Q: What does r²SCAN's bands fitted to HSE06's (with spin-orbit coupling) give for Ge3AsP2 [C2/m]?
A: The E$_{CBM}$ − E$_{VBM}$ of the bands used (HSE06+SOC) is 1.39 eV.

Q: What does r²SCAN's bands fitted to HSE06's (with spin-orbit coupling) give for triclinic Sc$_4$Al$_4$O$_{11}$ [P1, No. 1]?
A: The E$_{CBM}$ − E$_{VBM}$ of the bands used (HSE06+SOC) is 2.60 eV.

Task: estimate the r²SCAN's bands fitted to HSE06's (with spin-orbit coupling) result for tetradymite-type Bi2Te2Se [R-3m] (temperature: 300, bands: hse06, carriers: holes, doping: 19).
Answer: E$_{CBM}$ − E$_{VBM}$ of the bands used (HSE06+SOC) 0.21 eV

Task: estimate the r²SCAN's bands fitted to HSE06's (with spin-orbit coupling) result for hexagonal LaHBr$_2$ [P6$_3$/mmc, No. 194].
Answer: E$_{CBM}$ − E$_{VBM}$ of the bands used (HSE06+SOC) 4.83 eV

Q: What does r²SCAN's bands fitted to HSE06's (with spin-orbit coupling) give for orthorhombic GeAsSe [Pnna, No. 52]?
A: The E$_{CBM}$ − E$_{VBM}$ of the bands used (HSE06+SOC) is 2.24 eV.

Q: What does r²SCAN's bands fitted to HSE06's (with spin-orbit coupling) give for Mg3CdTe4 [P-4m2] (temperature: 600, bands: hse06, carriers: electrons, doping: 19)?
A: The E$_{CBM}$ − E$_{VBM}$ of the bands used (HSE06+SOC) is 2.50 eV.

Task: estimate the r²SCAN's bands fitted to HSE06's (with spin-orbit coupling) result for orthorhombic CuHg$_2$AlTe$_4$ [Pmn2$_1$, No. 31].
Answer: E$_{CBM}$ − E$_{VBM}$ of the bands used (HSE06+SOC) 0.80 eV

Q: What does r²SCAN's bands fitted to HSE06's (with spin-orbit coupling) give for MgAl2SiN4 [Pmn21] (temperature: 900, bands: hse06, carriers: holes, doping: 19)?
A: The E$_{CBM}$ − E$_{VBM}$ of the bands used (HSE06+SOC) is 5.69 eV.

Q: What does r²SCAN's bands fitted to HSE06's (with spin-orbit coupling) give for rock-salt scandium nitride?
A: The E$_{CBM}$ − E$_{VBM}$ of the bands used (HSE06+SOC) is 0.89 eV.

Task: estimate the r²SCAN's bands fitted to HSE06's (with spin-orbit coupling) result for triclinic Cu$_2$ZnSiSe$_2$S$_2$ [P1, No. 1] (temperature: 300, bands: hse06, carriers: holes, doping: 19).
Answer: E$_{CBM}$ − E$_{VBM}$ of the bands used (HSE06+SOC) 2.38 eV

Q: What does r²SCAN's bands fitted to HSE06's (with spin-orbit coupling) give for monoclinic RbAuS$_3$ [C2/c, No. 15]?
A: The E$_{CBM}$ − E$_{VBM}$ of the bands used (HSE06+SOC) is 2.77 eV.

Q: What does r²SCAN's bands fitted to HSE06's (with spin-orbit coupling) give for rhombohedral Y$_3$GaS$_6$ [R3, No. 146]?
A: The E$_{CBM}$ − E$_{VBM}$ of the bands used (HSE06+SOC) is 2.53 eV.

Q: What does r²SCAN's bands fitted to HSE06's (with spin-orbit coupling) give for orthorhombic Li$_5$BiS$_4$ [Immm, No. 71]?
A: The E$_{CBM}$ − E$_{VBM}$ of the bands used (HSE06+SOC) is 1.87 eV.

Task: estimate the r²SCAN's bands fitted to HSE06's (with spin-orbit coupling) result for tetragonal In$_2$TeSe$_2$ [I4$_1$md, No. 109].
Answer: E$_{CBM}$ − E$_{VBM}$ of the bands used (HSE06+SOC) 2.02 eV

Q: What does r²SCAN's bands fitted to HSE06's (with spin-orbit coupling) give for PbSc2Te4 [C2/m]?
A: The E$_{CBM}$ − E$_{VBM}$ of the bands used (HSE06+SOC) is 0.50 eV.

Q: What does r²SCAN's bands fitted to HSE06's (with spin-orbit coupling) give for orthorhombic Rb$_2$As$_3$ [Fmmm, No. 69]?
A: The E$_{CBM}$ − E$_{VBM}$ of the bands used (HSE06+SOC) is 0.93 eV.